DFT results

DD-r²SCAN gives Mn$_{\mathrm{Hf}}$ in monoclinic HfZrO$_{4}$ (#7) (atomically ordered alloy, global-minimum geometry for each charge state q) (remark: the supercell may bias an open shell's anisotropy; not checked against measurements) a sensitivity of the defect formation energy to biaxial tensile strain in the (001) plane, charge state -1, electron chemical potential at the VBM of 83 meV/% and a dE^f/dε under [100] uniaxial tension, charge state -1, E$_{F}$ = E$_{V}$ of 28 meV/%. ωB97X-D3(BJ) predicts that gaseous ZrO (name: zirconium monoxide) (remark: a ground state's spin is unsure) has a ZPVE of 0.063 eV and a harmonic vibrational frequency of 1022 cm-1. DFT-r2SCAN predicts that He at a vacancy trap on the Ta sublattice of hexagonal TaN (#187) (He adjacent to 6 N and 8 Ta) (remark: rough, from a coarse k-mesh) has a relaxation volume ΔV$_{rel}$ of -2.6 Å³. optB88-vdW//r²SCAN+rVV10 gives dimethylbis(methylcyclopentadienyl)hafnium adsorbed on amorphous TiO2 with 4.1 OH per nm² (1.46 nm² cell) (remark: not checked against measurements; one patch of a glass that a learned potential made) a molecular adsorption energy, E(surface + molecule) − E(surface) − E(molecule) of -1.44 eV. LAK on r²SCAN geometries gives an O atom (bonded to 3 Ga at 1.83 to 1.97 Å) in amorphous In-Ga-O with In:Ga = 1:5 (defect-free, melt-quenched sample 1) (remark: such values missed their lab check; a learned potential made the glass) a nuclear quadrupole coupling constant C_Q of ¹⁷O of 5.22 MHz. HSE06-D3(BJ)//r²SCAN+rVV10 gives the reaction O-H* + HfCl4 → O-HfCl3* + HCl at a full inhibitor layer of aniline (bound by aniline + OH* → C6H6N* + H2O; 4.2 per nm²) on amorphous HfO2 with 6.7 OH per nm² (1.19 nm² cell) (remark: not checked against measurements; one patch of a glass that a learned potential made) an E$_{TS}$ − E(separated reactants) of 0.52 eV, a reaction barrier from the adsorbed state of 1.20 eV, a change in transition-state energy on inhibition, inhibited minus uninhibited, most favourable site on each surface of 2.29 eV, a reaction energy from the separated reactants to the adsorbed products of -0.81 eV and a reaction energy to the fully separated products, referenced to the separated reactants of -0.52 eV. binary-encounter-Bethe (BEB) theory on Hartree-Fock orbitals with an ωB97M-V threshold predicts that gaseous Se(OH)(OEt) (name: ethoxo(hydroxo)selenium) (remark: not checked against measurements) has a 10 eV total electron ionisation (EI) cross-section of 0.253 Å², a 12 eV total electron ionisation (EI) cross-section of 0.674 Å², a 15 eV total electron ionisation (EI) cross-section of 1.60 Å², a 20 eV total electron ionisation (EI) cross-section of 3.96 Å², a 30 eV total electron ionisation (EI) cross-section of 7.75 Å² and a 50 eV total electron ionisation (EI) cross-section of 11.1 Å². DFT-HSE06 predicts that Rh$_{\mathrm{Si}}$ in α-Si$_{3}$N$_{4}$ (Wyckoff position 6c, coordinated by 4 N at an average distance of 1.74 Å) has an emission FWHM at 300 K for electron capture in charge state 0 of 0.69 eV. transition-state theory on rev-vdW-DF2//r²SCAN+rVV10 predicts that the reaction Zr(NMe2)4 → Zr(NMe2)3* + NMe2* (Zr(NMe2)4 = tetrakis(dimethylamido)zirconium) at a full inhibitor layer of acetic acid (bound by AcOH → C2H3O2* + ½ H2; 6.7 per nm²), less one molecule per cell, on pristine Cu(111) (10 Pa gas pressure, 1.48 nm² cell) (remark: not checked against measurements; a higher saddle may lie on the way; the inhibitors move aside, over an unknown barrier; the top may be a constrained point on the way into the layer; with estimated vibrations) has a log10 of the rate constant from the adsorbed state in s⁻¹ at 250 °C of 7.2. HSE06 on r²SCAN geometries gives substitutional Rh on the Si site at the 90° Shockley partial dislocation in cubic Si (#227) (Burgers vector 1/6⟨112⟩, line along ⟨110⟩, glide plane (111), core structure: glide set, with the double-period reconstruction, one defect per 15.4 Å of line) (remark: the same calculation in r2SCAN missed its lab check) a binding energy to the dislocation (positive = attractive) for a mid-gap Fermi level, charge state -1 at the core and +1 in the bulk of 0.99 eV, a segregation energy to the dislocation for charge state 0, sign chosen so that positive means attraction of 0.72 eV and a segregation energy to the dislocation for charge state -1, sign chosen so that positive means attraction of 1.31 eV. DFT-HSE06 gives V$_{\mathrm{O}}$ in α-Al$_{2}$O$_{3}$ (#167) (charge +1, spin 1/2, about C2 symmetry, nucleus: Al with 5 O at 1.84 to 1.95 Å, with the most spin, mean of 2 alike) (remark: the isotropic part lacks core polarization) a smallest-magnitude principal component of A(²⁷Al) of 127 MHz, a principal ²⁷Al hyperfine coupling of second-largest magnitude of 127 MHz and an aluminum-27 A-tensor principal value with the largest magnitude of 166 MHz. r²SCAN-D4//ωB97X-D3(BJ) gives ZrCl$_{2}$⁺ formation from gas-phase ZrFCl$_{2}$ (e⁻ + ZrFCl$_{2}$ → ZrCl$_{2}$⁺ + F + 2e⁻) (remark: not checked against measurements) a minimum energy thermochemically required for the reaction at 0 K of 14.03 eV.